[LAK] orthorhombic FePtPdNi (Pmmm, no. 47), (010)-plane biaxial strain: +1.5%: D(E) averaged from about 0.2 eV below to about 0.2 eV above E_F = 0.528 states/eV per atom, average electron speed at the Fermi level = 4.344 10⁵ m/s, spin polarization near the Fermi level = -60.41 %, max. atomic spin moment m_s = 3.484 μB
[PET-MAD-S 1.6 (machine-learned potential)] TaS2, sheet: lowest optical-branch frequency at the BZ center (negative for an imaginary mode) = 217.2 cm-1
[PBEsol] tetragonal GaAl3N4 (P-4m2, no. 115): cell length a = 3.120 angstrom, length of lattice vector c = 8.795 angstrom, crystallographic density D_x = 4.010 g/cm³, ⟨d_NN⟩ = 1.901 angstrom, minimum first-shell coordination distance d_min of N = 1.892 angstrom, d_max from N to its first coordination shell = 1.943 angstrom
[LDA] monoclinic PtNiGeSi (Pm, no. 6): cell volume per atom = 13.7 Å³/atom